{"compound": "low-cristobalite SiO₂(101) carrying 4.9 single silanol (≡Si–OH) sites per nm²", "system": "etch step (*O)HfF3 + H2O(g) → *OH + HfF3(OH)(g) (H2O breaking the last Hf-O back bond; once the site has reacted with 2 HF; Hf in place of the reacting Si atom; the site also has a dative bond to *OH), 1.63 nm² supercell", "method": "r2SCAN+rVV10", "remark": "the reference surface relaxed to a lower form", "change in zero-point energy upon adsorption, before reaction [eV]": 0.12, "ΔZPE of reaction (isolated reactants to isolated products) [eV]": -0.01}
{"compound": "Si(100)-(2×1):H with one H on each dimer atom", "system": "etch step I(g) → I (on its neighbour Si), with the surface's Si-Si (the named bond) parted, and Si-H formed (the first reaction of I• near the Si-Si dimer bond of (*Si)2(*SiH)SiI), surface unit cell of 1.18 nm²", "method": "r2SCAN+rVV10", "remark": "the gas has taken charge in one state, which semilocal DFT tends to put too low; without the halogen atom's spin-orbit coupling", "ZPVE correction to the adsorption energy before reaction [eV]": 0}
{"compound": "hydroxylated α-Al₂O₃(0001) with 15.3 bridging OH/nm²", "system": "reaction O-AlMe(OiPr)* + O3 → O-Al(OiPr)(OOOMe)* (oxidant's insertion; following O-H* + AlMe2(OiPr) → O-AlMe(OiPr)* + CH4; the grafted Al is bonded to one O and one OH of the surface), surface cell area 1.37 nm²", "method": "r2SCAN+rVV10", "change in zero-point energy on adsorption, before reaction [eV]": 0.03}
{"compound": "a-InGaZnO₄ (6.9 OH/nm²)", "system": "reaction OH* + HCOOH → O2CH* + H2O (surface group's replacement), 1.16 nm² surface cell", "method": "r2SCAN+rVV10", "remark": "a more strongly bound state lies off this path; one patch of a glass that a learned potential made; the gas binds more strongly elsewhere, from where a barrier would be higher", "ZPE contribution to the adsorption energy of the intact reactant [eV]": 0.03}
{"compound": "β-Si3N4(0001) with 6.0 NH2 and 6.0 NH per nm²", "system": "etch step (*N)ZrF3 + HCl(g) → *NH + ZrClF3(g) (HCl breaking the last Zr-N back bond; once the site has reacted with 2 HF; Zr in place of the reacting Si atom; the site also has a dative bond to *NH2), 1.50 nm² cell", "method": "r2SCAN+rVV10", "remark": "a lower adsorbed state, with the proton already passed, may exist", "change in zero-point energy upon adsorption, before reaction [eV]": 0.04}